* amorphous SiO2 with 4.1 OH groups/nm², Si atom (in a molecule with no bond to the surface; bonded to N and 3 C; one of 2 alike) of intact adsorbed SiMe3(NHSiMe3), adsorption density 0.69 nm⁻²: HSE06 ΔSCF on r2SCAN+rVV10 geometries (remark: not checked against measurements; one small patch, and a learned potential made the glass; the surface is metastable, as it has a lower form) core-level Si 2p3/2 binding-energy shift (relative to Si bonded to N and 3 C in gaseous SiMe3(NHSiMe3)) -0.15 eV